Calculated properties

formula & space group & system & method & remark & formation energy [eV per atom] \\
\hline
monoclinic ZnSnO$_{3}$ & No. 12 & - & PBE+D3(BJ) & doubtful: it includes the strain energy of another functional's geometry & -1.62 \\
Pb3Sn2S5 & C2/m & - & DFT (LDA) & doubtful: it includes the strain energy of another functional's geometry & -0.56 \\
cubic Na$_{2}$CdPb & No. 216 & - & DFT-PBE & - & -0.16 \\
CuSnO2 & P4mm & sheet, 1 layer & DFT (LDA) & - & -0.87 \\
monoclinic SnGe$_{3}$S$_{2}$Se$_{2}$ & No. 6 & - & rVV10 & - & -0.39 \\
orthorhombic CsHgSbS$_{3}$ & No. 36 & - & LAK & doubtful: it includes the strain energy of another functional's geometry & -0.50 \\
monoclinic Sn$_{7}$S$_{2}$Se$_{5}$ & No. 12 & - & vdW-DF & - & -0.52 \\
monoclinic Ge$_{4}$InBiSb$_{2}$Te$_{10}$ & No. 6 & - & MACE-MPA-0 (machine-learned potential) & - & -0.13 \\
monoclinic Ge$_{3}$HfSi$_{2}$N$_{8}$ & No. 5 & - & DFT (LDA) & - & -0.88 \\
Na3LiB4O8 & P1 & - & SevenNet-l3i5 (machine-learned potential) & - & -2.27 \\
C54 TiGe$_{2}$ & No. 70 & - & SevenNet-0 (machine-learned potential) & - & -0.47 \\
monoclinic CsNa$_{3}$O$_{2}$ & No. 12 & - & MACE-MPA-0 (machine-learned potential) & - & -1.20 \\